Compound & Space group & System & Method & Result \\
\hline
Ga$_{2}$SeY$_{2}$ & R-3m & - & HSE06 & computed band gap 0.0 eV \\
Ge$_{3}$Se$_{4}$TeY$_{8}$ & R-3m & Br$_{Se}$ (site 1 of 2), 1 in 8 & LDA & density of states within about 0.4 eV of the Fermi level 0.300 states/eV per atom \\
FeHf$_{2}$V$_{3}$ & R-3m & Ta$_{Hf}$, 1 in 8 & vdW-DF-cx & density of states within about 0.4 eV of the Fermi level 0.932 states/eV per atom \\
CrV$_{5}$ & Cmmm & Mn$_{V}$ (site 2 of 3), 5% Mn & r2SCAN & density of states within about 0.4 eV of the Fermi level 1.234 states/eV per atom \\
YSc2WHf3N8 & C2/m & - & vdW-DF-C09 & computed band gap 0.0 eV \\
AgK$_{2}$S$_{4}$V & Fddd & (010) surface, 6.4 Å film & HISS & ionization energy 5.6 eV \\
PdSnY & P31m & - & HISS & density of states within about 0.4 eV of the Fermi level 0.305 states/eV per atom \\
TaPd9Ga2 & I4/mmm & - & BEEF-vdW & density of states within about 0.4 eV of the Fermi level 0.447 states/eV per atom \\